Computed values

triclinic C₁₅H₁₈N₂O₂ in P-1 was studied in r2SCAN+rVV10, where its number of 2p electrons per carbon atom in filled states equals 2.8, its mean energy of the filled carbon 2p states measured from the valence band edge equals -4.65 eV, its number of 1s electrons per hydrogen atom in filled states equals 0.6, its mean energy of the filled hydrogen 1s states measured from the valence band edge equals -5.53 eV, its number of 2p electrons per oxygen atom in filled states equals 4.7 and its mean energy of the filled oxygen 2p states measured from the valence band edge equals -2.84 eV.

orthorhombic Sc₂GaAs in Cmcm was studied in DFT (r2SCAN), where its number of 4s electrons per arsenic atom in filled states equals 1.6, its normalized first moment of the occupied As 4s projected density of states about E_F equals -10.97 eV, its number of 4p electrons per arsenic atom in filled states equals 4.1 and its normalized first moment of the occupied As 4p projected density of states about E_F equals -2.88 eV.